Task: estimate the MACE-MPA-0 (machine-learned potential) result for Fe3Ir2Ni5 (P3m1) (remark: without LO-TO splitting).
Answer: highest zone-center phonon frequency 249 cm-1

Q: What does HSE06 hybrid DFT give for MnFeCo6 (I4/mmm)?
A: The density of states within about 0.4 eV of the Fermi level is 0.389 states/eV per atom, the spin polarisation near the Fermi level is -47.57 % and the largest spin moment on one atom is 3.724 μB.

Q: What does PBEsol+DMFT give for NbSTe (F-43m)?
A: The largest lasting moment of a d shell in the paramagnet is 0.108 μB, the largest instantaneous moment of a d shell is 1.712 μB and the mass enhancement of the quasiparticles is 1.050.

Q: What does r2SCAN meta-GGA give for Rb2CaSe2O8 (R-3m)?
A: The mean electron effective mass is 0.52 m_e.